Simulation summary

LDA run on ordered Na1.5Li0.5O in Pn-3m, cubic finished: Γ-point frequency of the computational cell's topmost phonon branch = 422.6 cm^-1
GGA-PBEsol run on ordered PbHf0.5Ti0.5O3 in I4/m, tetragonal finished: Γ-point frequency of the computational cell's topmost phonon branch = 795.8 cm^-1
PET-MAD-S 1.6+D3(BJ) (machine-learned potential) run on ordered Na0.5Li0.5Cl in P4/mmm, tetragonal finished: Γ-point frequency of the computational cell's topmost phonon branch = 261.2 cm^-1
GGA-PBE run on ordered Hf0.25Zr0.25Ti0.5O2 in I-4m2, tetragonal finished: Γ-point frequency of the computational cell's topmost phonon branch = 883.7 cm^-1, mixing energy relative to ZrTiO4 and HfTiO4 in the I41/amd structure = 0.184 meV per atom